DFT results

r²SCAN gives Ni8SnAs2 (space group P-1) a Ni 3d projected DOS at the Fermi level (states/eV per Ni atom) of 0.60, a Sn 5s projected DOS at the Fermi level (states/eV per Sn atom) of 0.077, a Sn 5p projected DOS at the Fermi level (states/eV per Sn atom) of 0.28, an As 4s projected DOS at the Fermi level (states/eV per As atom) of 0.049 and an As 4p projected DOS at the Fermi level (states/eV per As atom) of 0.23.
r2SCAN+rVV10 predicts that AgBr6LiRu (space group No. 163) has an Ag 4d projected DOS at the Fermi level (states/eV per Ag atom) of 0.17, a Ru 4d projected DOS at the Fermi level (states/eV per Ru atom) of 1.71 and a Br 4p projected DOS at the Fermi level (states/eV per Br atom) of 0.20.
r²SCAN predicts that C3Ho2Mo2 (space group No. 12) has a Ho 5d projected DOS at the Fermi level (states/eV per Ho atom) of 0.36, a Mo 4d projected DOS at the Fermi level (states/eV per Mo atom) of 0.67 and a C 2p projected DOS at the Fermi level (states/eV per C atom) of 0.13.
r2SCAN+rVV10 gives Ag2Br7Rb2Tl (space group No. 139) a Tl 6s projected DOS at the Fermi level (states/eV per Tl atom) of 0.00, a Tl 6p projected DOS at the Fermi level (states/eV per Tl atom) of 0.001, an Ag 4d projected DOS at the Fermi level (states/eV per Ag atom) of 0.29 and a Br 4p projected DOS at the Fermi level (states/eV per Br atom) of 0.21.
r²SCAN predicts that MgFe6P4 (space group P-6m2) has a Fe 3d projected DOS at the Fermi level (states/eV per Fe atom) of 0.70 and a P 3p projected DOS at the Fermi level (states/eV per P atom) of 0.089.
r²SCAN gives Au2Ca6Sn7 (space group No. 12) a Ca 3d projected DOS at the Fermi level (states/eV per Ca atom) of 0.20, an Au 5d projected DOS at the Fermi level (states/eV per Au atom) of 0.087, a Sn 5s projected DOS at the Fermi level (states/eV per Sn atom) of 0.036 and a Sn 5p projected DOS at the Fermi level (states/eV per Sn atom) of 0.31.
r²SCAN predicts that Au11Sr3 (space group No. 71) has a Sr 4d projected DOS at the Fermi level (states/eV per Sr atom) of 0.24 and an Au 5d projected DOS at the Fermi level (states/eV per Au atom) of 0.058.
r²SCAN gives Ni6ScSi4 (space group No. 187) a Sc 3d projected DOS at the Fermi level (states/eV per Sc atom) of 0.81, a Ni 3d projected DOS at the Fermi level (states/eV per Ni atom) of 0.47 and a Si 3p projected DOS at the Fermi level (states/eV per Si atom) of 0.28.
r²SCAN gives ZrCu2Al2 (space group I4/mmm) a Zr 4d projected DOS at the Fermi level (states/eV per Zr atom) of 1.37, a Cu 3d projected DOS at the Fermi level (states/eV per Cu atom) of 0.14 and an Al 3p projected DOS at the Fermi level (states/eV per Al atom) of 0.23.
r²SCAN gives Sc6SiTe5 (space group No. 12) a Sc 3d projected DOS at the Fermi level (states/eV per Sc atom) of 1.12, a Si 3p projected DOS at the Fermi level (states/eV per Si atom) of 0.032, a Te 5s projected DOS at the Fermi level (states/eV per Te atom) of 0.003 and a Te 5p projected DOS at the Fermi level (states/eV per Te atom) of 0.056.
r²SCAN gives HfPt6Ti5 (space group No. 65) a Hf 5d projected DOS at the Fermi level (states/eV per Hf atom) of 0.56, a Ti 3d projected DOS at the Fermi level (states/eV per Ti atom) of 0.86 and a Pt 5d projected DOS at the Fermi level (states/eV per Pt atom) of 0.22.
r2SCAN+rVV10 gives CuGdRbTe3 (space group No. 63) a Gd 5d projected DOS at the Fermi level (states/eV per Gd atom) of 0.17, a Gd 4f projected DOS at the Fermi level (states/eV per Gd atom) of 0.067, a Cu 3d projected DOS at the Fermi level (states/eV per Cu atom) of 0.67, a Te 5s projected DOS at the Fermi level (states/eV per Te atom) of 0.005 and a Te 5p projected DOS at the Fermi level (states/eV per Te atom) of 0.97.
r²SCAN gives As3Ba2MnPd4 (space group No. 115) a Ba 5d projected DOS at the Fermi level (states/eV per Ba atom) of 0.43, a Mn 3d projected DOS at the Fermi level (states/eV per Mn atom) of 0.17, a Pd 4d projected DOS at the Fermi level (states/eV per Pd atom) of 0.40, an As 4s projected DOS at the Fermi level (states/eV per As atom) of 0.032 and an As 4p projected DOS at the Fermi level (states/eV per As atom) of 0.61.
r²SCAN gives GaIn6Sn2 (space group No. 12) an In 5s projected DOS at the Fermi level (states/eV per In atom) of 0.11, an In 5p projected DOS at the Fermi level (states/eV per In atom) of 0.25, a Ga 4s projected DOS at the Fermi level (states/eV per Ga atom) of 0.12, a Ga 4p projected DOS at the Fermi level (states/eV per Ga atom) of 0.25, a Sn 5s projected DOS at the Fermi level (states/eV per Sn atom) of 0.070 and a Sn 5p projected DOS at the Fermi level (states/eV per Sn atom) of 0.36.
r²SCAN predicts that Ag6InSb (space group No. 187) has an Ag 4d projected DOS at the Fermi level (states/eV per Ag atom) of 0.041, an In 5s projected DOS at the Fermi level (states/eV per In atom) of 0.065, an In 5p projected DOS at the Fermi level (states/eV per In atom) of 0.58, a Sb 5s projected DOS at the Fermi level (states/eV per Sb atom) of 0.048 and a Sb 5p projected DOS at the Fermi level (states/eV per Sb atom) of 0.42.
r²SCAN predicts that AuS8Zr4 (space group No. 216) has an Au 5d projected DOS at the Fermi level (states/eV per Au atom) of 0.038, a Zr 4d projected DOS at the Fermi level (states/eV per Zr atom) of 0.77 and a S 3p projected DOS at the Fermi level (states/eV per S atom) of 0.070.